* amorphous InGaZnO4 (cooled at 270 K/ps), O atom (bonded to 2 In and 2 Zn; 3.20 Å from the defect) at interstitial H (charge -1; as a hydroxyl; nearest metals Zn at 2.5 Å, Ga at 2.6 Å, Zn at 2.6 Å, Ga at 2.8 Å and In at 2.8 Å): HSE06 on r²SCAN geometries (remark: such values missed their lab check; a learned potential made the glass; it may ionize in a larger cell; metals trap two of the electrons, and in HSE06 such forms are almost never as stable as charge +1; the sign means little, as η is near 1) ¹⁷O quadrupole coupling C_Q (eQV_zz/h) 2.16 MHz